{"compound": "a-SiO2 surface at a coverage of 4.1 OH/nm²", "system": "band of the Si-H stretch of SiH3 bonded to O (the lower in wavenumber of 2 such; one mode per cell) at the reacting site after the step O-H* + SiH3(NiPr2) → O-SiH3* + HNiPr2, 1.5 nm² surface cell", "method": "rev-vdW-DF2", "remark": "not checked against measurements; one small patch, and a learned potential made the glass; the product may have lower forms", "integrated IR absorption intensity per cell, polarised along the surface normal [km/mol]": 6.7}
{"compound": "clean Si(111)-2×2 with adatoms", "system": "band of the antisymmetric deformation of SiH3 bonded to Si (2 modes per cell) at the reacting site after the step Si2H6(g) → Si2H5* + H* (at an adatom and the nearest rest atom (bare Si and bare Si)), 1.5 nm² surface cell", "method": "DFT-PBEsol", "remark": "not checked against measurements; the product may have lower forms; rough, from few k-points", "in-plane IR intensity per cell (x + y) [km/mol]": 81}